{"compound": "a 2-atom Co cluster on bare Si(100), with buckled dimers (p(2×2))", "system": "lowest form found, unreacted with the surface", "method": "rev-vdW-DF2", "remark": "the same calculation in r2SCAN+rVV10 missed its lab check; an atom lies within the surface; the lowest form lies wholly beneath the top layer; rests on an intact structure that is metastable against reacting with the surface; the flat form isn't level", "excess energy per atom relative to the bulk metal [eV]": 0.91, "Eb = (E_slab + n E_atom − E_cluster/slab)/n [eV]": 4.26}